{"compound": "Al2Cu", "space_group": "I4/mcm", "system": "random distribution of Rh on the Cu sublattice, 2.9 defects per 100 lattice sites, i.e. 9% of the Cu sublattice", "method": "DFT-PBEsol", "shortest Rh–Rh distance [Å]": 2.66, "minimum interatomic distance r_min for Rh-Cu pairs [Å]": 2.46, "minimum interatomic distance r_min for Rh-Al pairs [Å]": 2.50, "shortest Cu–Cu distance [Å]": 2.31, "minimum interatomic distance r_min for Cu-Al pairs [Å]": 2.52, "shortest Al–Al distance [Å]": 2.69}